DFT results

When CaZr2Pt2 (space group I4/mmm) is calculated with HSEsol, the V/N is 22 Å^3/atom.